{"formula": "a-Ta4N5", "case": "without spin polarization, covalent radii sum plus 0.45 Å tolerance for neighbours", "xc": "r2SCAN", "remark": "a learned potential made the glass", "mean number of Ta neighbours of N": 4.38, "mean number of N neighbours of Ta": 5.47, "mean number of Ta neighbours of Ta": 9.60}
{"formula": "copper (Cu)", "sg": "Fm-3m, #225", "case": "pair of substitutional Si and Cl atoms on the Cu sublattice, 4.53 Å pair in a 108-site cell, parent sites 4.37 Å apart, 2 host atoms common to both first shells", "xc": "r2SCAN", "remark": "this method missed its lab check on indium's pairs in Cu and Ag", "binding energy (positive if they attract) [eV]": -0.047}
{"formula": "step in which adsorbed Al(CH3)3Cl and adsorbed RhCl2 react to give adsorbed Al(CH3)2Cl and adsorbed Rh(CH3)Cl2 on Al/Rh-terminated RhAl(110)", "xc": "RPBE//rev-vdW-DF2", "remark": "this method puts whole depositions too far uphill; a pose with a barely broken bond is lower", "reaction energy (each species adsorbed separately) [eV]": -0.58}
{"formula": "β-Si3N4(0001) with 6.0 NH2 and 6.0 NH per nm²", "case": "band of the rock of CH3 bonded to Si (the highest in wavenumber of 3 such; 3 modes per cell) at the reacting site after the step N-H* + SiMe3Cl → N-SiMe3* + HCl, 1.5 nm² cell", "xc": "rev-vdW-DF2", "remark": "not checked against measurements; the product may have lower forms", "infrared intensity (per cell, field normal to the surface) [km/mol]": 22}
{"formula": "Hf(OiPr)4 adsorbed on Si(100)-(2×1), with one H on each dimer atom", "case": "adsorbed as the whole molecule, 0.42 per square nanometre", "xc": "RPBE-D3//r2SCAN+rVV10", "remark": "not checked against measurements; counts from the monomer, though the vapour can be largely dimers", "adsorption energy (negative if bound) [eV]": -0.75}
{"formula": "SiO2 on a Si(111) substrate", "case": "Si dangling bond (backed by three Si, a centre of the Pb family) near the interface, 0.8 Å on the silicon side of interface no. 2", "xc": "TASK", "remark": "one site in one model; the same calculation in HSE06 failed its lab check", "effective correlation energy U (charge 0) [eV]": 0.94}
{"formula": "bond scission of adsorbed CH2C(CH2)CHO that gives CH2C(CH2)CO* and H* on ruthenium (0001)", "xc": "optB88-vdW//rev-vdW-DF2", "remark": "the same calculation in rev-vdW-DF2 missed its lab check", "activation barrier from the adsorbed reactant [eV]": 0.41}
{"formula": "AlF adsorbed on Al/Ir-terminated IrAl(110)", "case": "lateral cell area: 1.02 nm²", "xc": "rev-vdW-DF2", "remark": "not checked against measurements", "mean adsorption energy per adsorbate (negative if bound) (1.0 per nm²) [eV]": -3.17, "mean adsorption energy per adsorbate (negative if bound) (3.9 per nm²) [eV]": -3.12, "mean adsorption energy per adsorbate (negative if bound) (5.9 per nm²) [eV]": -3.09, "mean adsorption energy per adsorbate (negative if bound) (7.8 per nm²) [eV]": -2.99, "mean adsorption energy per adsorbate (negative if bound) (9.8 per nm²) [eV]": -2.87, "mean adsorption energy per adsorbate (negative if bound) (10.8 per nm²) [eV]": -2.74}
{"formula": "3C-silicon carbide", "sg": "F-43m, #216", "case": "In at the C position, charge state +2, 3 unpaired electrons, free-carrier scattering neglected", "xc": "HSE06 (partly with r2SCAN force constants) + T-matrix and Boltzmann transport", "remark": "the same calculation in r2SCAN missed its lab check on dopants that give free carriers; the defect's scattering is probably a little low; leaves out scattering by the defect's spin or reorientation; may not be converged in the phonon mesh; rough, as it's largely extrapolated to long waves; from a small supercell, whose images affect the defect strongly", "lattice thermal conductivity at 300 K (1e21 defects/cm³) [W/(m K)]": 51.7}
{"formula": "α-quartz silica", "case": "defect pair of an O monovacancy and Sn at the Si position, total magnetization (μB): 1 for q = +1, 0 for q = 0", "xc": "r2SCAN", "remark": "one charge is never the lowest (negative U); one vibration describes it poorly; from an extrapolated curve; such barriers missed their lab check, and real ones can be far lower", "Marcus capture barrier (electron capture at charge +1) [eV]": 1.56, "classical capture barrier from the configuration-coordinate curves (hole capture at charge 0) [eV]": 0.22, "Marcus capture barrier (hole capture at charge 0) [eV]": 0.12}
{"formula": "2H-aluminum nitride", "case": "defect pair of an interstitial H atom and Zn at the Al position, charge 0, atom: N with 1 H at 1.02 Å and 3 Al at 1.89 Å, 1.0 Å from the defect", "xc": "PBEsol ΔSCF on r2SCAN geometries", "remark": "such values missed their lab check", "core-level N 1s binding-energy shift (relative to the perfect crystal) [eV]": 0.94}
{"formula": "outward diffusive transport of boron at the stepped (321)-oriented Mo surface", "case": "1.8 B atoms/nm², from the lowest-energy site at a depth of 2.15–4.3 Å to the lowest-energy site within 2.15 Å below the surface", "xc": "r2SCAN+rVV10 + harmonic transition-state theory on rescaled rev-vdW-DF2 geometries and vibrations", "remark": "not checked against measurements", "log10 of the rate constant in s⁻¹ (200 °C)": -0.9, "log10 of the rate constant in s⁻¹ (300 °C)": 1.5, "log10 of the rate constant in s⁻¹ (400 °C)": 3.3}